DFT results

TlGaSSe in P3m1, freestanding sheet, 3 layers | PBE+D3(BJ) (remark: doubtful) | WF: 4.61 eV
ZrNi, (001) film, about 8 Å thick | revPBE | WF: 3.77 eV
(100)-oriented Mn$_2$Sb surface in P4/nmm, 3.9 Å film | DFT-PBEsol (remark: not the ground state) | WF: 4.22 eV
(001)-oriented Au$_3$Cd$_2$ surface in C2/m, 14.2 Å film | DFT-PBEsol | WF: 4.47 eV
(11$\bar{2}$0)-oriented PdNi surface in R$\bar{3}$m, 4.0 Å film | DFT-PBE | WF: 4.64 eV
(001)-oriented RhGe surface in Pnma, 9.7 Å film | DFT-PBE | WF: 4.48 eV
(001)-oriented PdAu$_2$ surface in Cmcm, 10.3 Å film | DFT (LDA) | WF: 5.54 eV
C54 TiGe2 in Fddd, (001) surface, 6.6 Å film | DFT-r2SCAN | WF: 4.03 eV
(110)-oriented ZrTiN$_2$ surface in P4/mmm, 11.1 Å film | DFT-PBE | WF: 2.44 eV
(110)-oriented TiWSi$_4$ surface in F222, 4.0 Å film | DFT-PBE | WF: 4.33 eV
(100)-oriented monoclinic CoGe surface, 16.9 Å film | DFT-r2SCAN | WF: 4.53 eV
(110)-oriented TiVN$_2$ surface in P4/mmm, 8.3 Å film | DFT (LDA) | WF: 3.74 eV
(110)-oriented RuFe$_2$Ni surface in P4/mmm, 4.2 Å film | AM05 | WF: 4.54 eV
(11$\bar{2}$0)-oriented TaNbN$_2$ surface in P$\bar{6}$m2, 7.4 Å film | DFT-PBE | WF: 4.05 eV
TiSi2, (001) film, about 7 Å thick, with V for the outermost Si | DFT-PBEsol | WF: 4.42 eV
(001)-oriented fcc Cu surface, 10.9 Å film | DFT-r2SCAN | WF: 4.55 eV; vs measured: work function 4.6 eV (single crystal, (001) face)